According to HSE06, CdHg3Se2Te2 [R3m] has a mean atomic volume of 32.3 A^3/atom.
According to SOGGA11, D022 Pt3V [I4/mmm] (+1.5% uniaxial strain along [110], other dimensions held) has an average DOS within approximately ±0.2 eV of the Fermi level of 1.010 states/eV per atom, an average band velocity magnitude at E_F of 2.812 10⁵ m/s, a maximum site-projected spin moment of 0.000 μB, an energy relative to the unstrained structure of 4.301 meV atom⁻¹ and a uniaxial stress (+ tensile, − compressive) of 6.422 GPa. When unstrained Pt3V (phase not stated) is measured, the ordered moment is 1 μB (for V, 1.7 K, atomically ordered).